{"formula": "ordered MgS₀.₂Se₀.₈", "sg": "Immm", "case": "at 4 GPa", "xc": "HSE06", "calculated min. direct gap [eV]": 2.825}
{"formula": "LiLu2TaO6", "sg": "P21/c", "xc": "DD-r²SCANH", "calculated min. direct gap [eV]": 6.973}